Simulation summary

With HISS, we obtain for interstitial O in amorphous InGaZnO4 (at a site where it rests at charge 0 as a peroxide ion, with O bonded to In at 2.22 Å, and O bonded to Ga at 1.92 Å, Ga at 2.08 Å, In at 2.39 Å, Fermi level at the conduction band minimum, against ½O2) (remark: a learned potential made the glass; not checked against measurements, and a related check on crystals missed; one site in one model; includes a lasting rearrangement of the glass) an E^f (q = -2) of -1.98 eV.

With r²SCAN+rVV10//rev-vdW-DF2, we obtain for OSiO adspecies on the Al termination of Al₃Ta(110) (remark: the same calculation in rev-vdW-DF2 missed its lab check) an E_form (ref. H₂O(g), SiH₄(g), H₂(g)) of -3.13 eV.

With r²SCAN+rVV10//rev-vdW-DF2, we obtain for the CC(C)O/Mo(111) adsorption system (remark: the same calculation in rev-vdW-DF2 missed its lab check) an E_form (ref. CH₄(g), H₂O(g), H₂(g)) of 3.51 eV.

With rev-vdW-DF2, we obtain for H(ads) on Ru(0001) predosed with O to 9.8 atoms per nm² (1.02 nm² cell) (remark: this method missed its lab check on clean surfaces) a formation energy with H₂(g) as the reference state of -0.20 eV and an adsorption energy penalty vs. the clean surface (positive = weaker binding) of 0.42 eV.

Calculations on cyclo[CH2CH2CH2CH2CH2CH] adsorbed on Si-terminated hexagonal MoSi2(10-11) with rev-vdW-DF2 (remark: this method missed its lab check) yield a formation energy relative to CH₄(g) and H₂(g) of 3.51 eV.

With optB88-vdW//rev-vdW-DF2, we obtain for the SiHF₂/Rh(211) adsorption system (remark: the same calculation in rev-vdW-DF2 missed its lab check; some starts fell apart, so it may be short-lived) an E_form (ref. HF(g), SiH₄(g), H₂(g)) of -3.75 eV.

With rev-vdW-DF2, we obtain for AlH(CH₃CH(CH₃)O) adsorption on Al-terminated Al₃Ti(110) (remark: this method missed its lab check) a formation energy (reference phases: Al(s), CH₄(g), H₂O(g), H₂(g)) of 0.00 eV.

With optB88-vdW//rev-vdW-DF2, we obtain for the CH₂CHC/Ir(211) adsorption system (remark: the same calculation in rev-vdW-DF2 missed its lab check) a formation energy relative to CH₄(g) and H₂(g) of 2.10 eV.

With HSE06 hybrid DFT, we obtain for chlorine incorporated in place of oxygen in an amorphous In-Zn-O network (In-to-Zn ratio of 1 to 2) (at an O site originally bonded to Zn at 2.02 Å, In at 2.09 Å, In at 2.13 Å, Zn at 2.22 Å, Fermi level at the conduction band minimum, against ½Cl2 and ½O2) (remark: a learned potential made the glass; not checked against measurements; one site in one model; may include the glass's own relaxation) an E^f (q = +1) of 1.60 eV.

With rev-vdW-DF2, we obtain for SiF₂I* on Co/Si-terminated CoSi₂(110) (remark: this method missed its lab check; some starts fell apart, so it may be short-lived) a ΔEf [HF(g)/SiH₄(g)/HI(g)/H₂(g) reference] of -4.61 eV.